Formula	Symmetry	System	Method	Remark	Calculated direct gap E_g,dir [eV]	lab value
Mg2CdZnO4(11-20) surface	P3m1, trigonal	d_slab = 8.3 Å	r2SCAN	-	1.906	-
W2S3Te	C2/m	-	r2SCAN+D3(BJ)	-	1.482	-
half-Heusler ZrPdGe	F-43m	-	HISS	-	1.906	-
Y5ScN6	C2/m	(010) surface, 15.3 Å film	HSE06	-	1.124	-
CuPdBiSe3	P212121, orthorhombic	-	HISS	-	1.347	-
SrGeF6(11-20) surface	R-3m, rhombohedral	d_slab = 7.1 Å	HSE06	-	8.474	-
GaAlSSe2(0 1 0) surface	Cc, monoclinic	d_slab = 17.2 Å	HSE12s+SOC	-	3.009	-
CdO	-	(10-10) film, around 13 angstroms thick, outermost oxygen swapped out for sulfur	HSE06	-	0.252	-
CsRbH2Cl4(1 0 0) surface	I422, tetragonal	d_slab = 14.3 Å	HSE06	-	6.363	-
HfPt2Se3Te3	Cm	sheet, 1 layer	HSE06+D3(BJ)	-	1.055	-
Zn2OSe(1 1 0) surface	I-42d, tetragonal	d_slab = 7.2 Å	PBEsol+D3(BJ)	-	1.310	-
In4P3Sb	R3m	(11-20) surface, 4.3 Å film	SCAN+rVV10	-	1.989	-
KNaPdS2	Cmc21	(010) surface, 22.0 Å film	LDA	-	0.659	-
MgHg2Zn2Te5(1 0 0) surface	I-4m2, tetragonal	d_slab = 6.7 Å	HSEsol	-	1.651	-
Ba2InO3Br	P4/nmm, tetragonal	-	HSE06	-	3.850	-
Mo2SSe2Te	Cm, monoclinic	-	HSE06+D3	-	1.711	-
PbCdI4	C2/m	sheet, 2 layers	r2SCAN+D3(BJ)	-	2.773	-
Al5P3AsSb	R3m, rhombohedral	-	HSE06	-	1.433	-
ordered Cd0.75Hg0.25Te(11-20) surface	P3m1, trigonal	d_slab = 4.6 Å	HSE06	-	2.794	Cd0.75Hg0.25Te (alloy, F-43m): optical gap 1.03 eV (film, electrodeposited, annealed at 300 C, optical absorption)
ordered AlP0.75As0.25(11-20) surface	P3m1, trigonal	d_slab = 5.8 Å	MS-PBEl	-	1.550	-
ScIn3AlN5(1 0 0) surface	Imm2, orthorhombic	d_slab = 3.4 Å	LDA	-	1.132	-
wolframite-type ScTaO4	P2/c, monoclinic	-	MS2	-	4.390	-
Ba3RhC3N3	P63/m	(0001) surface, 11.5 Å film	vdW-DF-cx	doubtful: the gap is so narrow that the bands may be crossed or inverted	0.315	-
Ag3PTe4	Pmn21, orthorhombic	-	HISS	-	1.086	-
CaCu2S2(11-20) surface	P-3m1, trigonal	d_slab = 11.5 Å	r2SCAN	-	1.562	-
Rb2NbO3F	-	(100) film, around 10 angstroms thick, outermost rubidium swapped out for cesium	HSEsol	-	2.463	-
CdHg4SSe4(0 1 0) surface	Imm2, orthorhombic	d_slab = 4.3 Å	HSE06	-	1.948	-
LaO2	Amm2, orthorhombic	-	HISS	-	5.541	-
BaCuAs	I41md, tetragonal	-	HSE06	-	0.727	-
LaCoO3	Pnma, orthorhombic	-	HSE06	-	2.665	LaCoO3 (R-3c): band gap 0.3 eV
beta-PtO2	Pnnm	(001) surface, 6.3 Å film	HSE06	doubtful	0.793	-
monoclinic AlNbO4(0 0 1) surface	-	d_slab = 6.2 Å	r2SCAN	-	4.138	-